Calculated properties

hexagonal Cu1 Mg3 Si2 Y3 (space group P-62m) by r2SCAN → density of electronic states g(E) within roughly 0.4 eV on either side of the Fermi level 0.328 states/eV per atom
tetragonal Ir5 Mg1 Mo4 (space group P4/mmm), neutral Ir monovacancy (VIr) (site 3 of 3), 40-atom supercell by PBEsol → density of electronic states g(E) within roughly 0.4 eV on either side of the Fermi level 0.676 states/eV per atom
rhombohedral Ga4 Ir2 Ru1 Sr1 (space group R-3m), substitutional Ba impurity at the Sr site (BaSr), 1 of 4 replaced by HSE06 → density of electronic states g(E) within roughly 0.4 eV on either side of the Fermi level 0.298 states/eV per atom
tetragonal Bi1 Rh4 Sn3 Sr2 (space group P-4m2), neutral Sn monovacancy (VSn) (5-fold site), 30-atom supercell by r2SCAN+SOC → density of electronic states g(E) within roughly 0.4 eV on either side of the Fermi level 0.525 states/eV per atom